Computed values

HSE06 run on Mo2WPt6Cu3 in Cmmm, +2% biaxial strain in the (001) plane, other dimensions held finished: computed band gap Eg = 0.00 eV
LDA run on delafossite CuInO2 in R-3m, No. 166, ε_[1-100] = -1.5%, uniaxial finished: computed band gap Eg = 0.36 eV
HSE06 run on Ga4Al3P4As3 in R3m, No. 160 finished: computed band gap Eg = 1.97 eV
HSEsol run on URuB4 in Cmmm, No. 65, ε_[001] = +2%, uniaxial finished: computed band gap Eg = 0.00 eV
r²SCAN run on Hf4ZrSTe9 in Cm, No. 8 finished: computed band gap Eg = 0.00 eV
HSE06 run on Cd2HgZn2Te5 in R3m, No. 160, R3m atomic arrangement with 40% mixed pairs finished: computed band gap Eg = 1.18 eV
TASK run on Sr2HgGe in Pm-3m, No. 221 finished: computed band gap Eg = 0.00 eV
r²SCAN run on InGa5PSb5 in P3m1 finished: computed band gap Eg = 0.00 eV
HSE06 run on InVO4 in Cmcm, No. 63, at p = 5 GPa finished: computed band gap Eg = 4.85 eV
TPSSh run on Pb5HgSeTe5 in P3m1, No. 156 finished: computed band gap Eg = 1.07 eV
HSE06+D3 run on C4H5N3O2 in P1, No. 1, at p = 2 GPa finished: computed band gap Eg = 3.05 eV
PBEsol run on CuInGe2O6 in R3, No. 146 finished: computed band gap Eg = 0.00 eV
LDA run on AgGaS2 in P3m1 finished: computed band gap Eg = 0.67 eV; vs observed: AgGaS2 (chalcopyrite, I-42d): band gap = 2.73 eV (300 K)
HSE12s run on C2As2O6S2 in C2/c, at 6 GPa finished: computed band gap Eg = 2.72 eV
PBEsol run on CdI2-type NiO2, ε_[0001] = +3%, uniaxial finished: computed band gap Eg = 1.00 eV
HSE06 run on Sn2Zn2TeSSe2 in P3m1, No. 156, at p = 4 GPa finished: computed band gap Eg = 0.00 eV